DFT results

1. WB4 in Immm, Mo substituting for W, under +1.5% of biaxial strain in the (001) plane, 1 in 6: MACE-MPA-0 (machine-learned potential) substitution energy E_sub -0.7 eV
2. trigonal Se₄SnTi in P3m1, Bi-on-Ti substitution, 1-in-4 replacement: PBE+D3(BJ) substitution energy E_sub 2.7 eV
3. monoclinic As₂Ga₄In₃P₅ in Cm, Se-on-As substitution (next to 3 Ga and 1 In), 1-in-4 replacement: GGA-PBE (remark: doubtful) substitution energy E_sub 0.3 eV
4. B20 CoSi in P2₁3, Sn-on-Si substitution, 1-in-16 replacement: DFT-LDA (remark: doubtful: it includes the strain energy of another functional's geometry) substitution energy E_sub 2.6 eV
5. C15 MgZn2 in Fd-3m, Sc substituting for Mg, 1 in 8: GGA-PBEsol substitution energy E_sub -0.9 eV
6. tetragonal CHf₂N in P4/mmm, O-on-N substitution, 1-in-8 replacement: GGA-PBE substitution energy E_sub -1.3 eV
7. B2 MnZn in Pm-3m, Al substituting for Zn, 1 in 16: GGA-PBE substitution energy E_sub -0.2 eV
8. rhombohedral Al₂N₅Sc₂Y in R3m, Hf-on-Sc substitution (site 2 of 2), 1-in-8 replacement: MACE-MPA-0 (machine-learned potential) substitution energy E_sub -0.6 eV